interstitial O near the interface of amorphous HfO2 on monolayer MoS2, 3.7 Å into the amorphous HfO2 from interface 2, bonded to 1 Hf + 1 O at charge +1, bonded to 3 Hf at charge -2
functional: HISS
remark: one site in one model; a metastable level in HSE06; not converged with the cell's size; its depth differs with its charge; the same calculation in HSE06 missed its lab check
transition level above valence band of monolayer MoS2 (-1/-2): 0.70 eV

interstitial hydrogen near the interface between amorphous SiO2 and monolayer MoS2, 0.4 Å into the monolayer MoS2 from interface 1, bonded to 1 O at charge +1, bonded to 1 S at charge -1
functional: TASK
remark: one site in one model; a metastable level in HSE06; includes a wider rearrangement of the stack; its depth differs with its charge; the same calculation in HSE06 missed its lab check
transition level above valence band of monolayer MoS2 (+1/0): 1.32 eV

S on O's site near the interface of amorphous Al2O3 on monolayer MoS2, 3.6 Å into the amorphous Al2O3 from interface 1, at a site bonded to 3 Al
functional: HISS
remark: one site in one model; a metastable level in HSE06; includes a wider rearrangement of the stack; not converged with the cell's size; the same calculation in HSE06 missed its lab check
transition level above valence band of monolayer MoS2 (+2/+1): 1.28 eV